Q: What does r2SCAN + SOC + Boltzmann transport with a constant mean free path give for Ba in Cmcm, #63 (structure optimized with r2SCAN, axes chosen so that b > c > a) (remark: the same calculation in r2SCAN missed its lab check; the structure isn't fully relaxed; the lattice has imaginary phonons at 295 K in one or more functionals)?
A: The ordinary weak-field Hall coefficient at 295 K (negative if electron-like) (field along a) is 2.28 ×10⁻¹⁰ m³/C, the ordinary weak-field Hall coefficient at 295 K (negative if electron-like) (field along b) is 7.77 ×10⁻¹⁰ m³/C, the ordinary weak-field Hall coefficient at 295 K (negative if electron-like) (field along c) is 25.8 ×10⁻¹⁰ m³/C and the ordinary weak-field Hall coefficient at 295 K (negative if electron-like) (averaged over directions) is 11.9 ×10⁻¹⁰ m³/C.

Task: estimate the r²SCAN result for F on O's site in amorphous In2O3 (at an O site originally bonded to In at 2.12 Å, In at 2.13 Å, In at 2.26 Å, In at 2.36 Å, Fermi level at the conduction band minimum, against ½F2 and ½O2) (remark: a learned potential made the glass; not checked against measurements; one site in one model).
Answer: formation energy (charge +1) -1.53 eV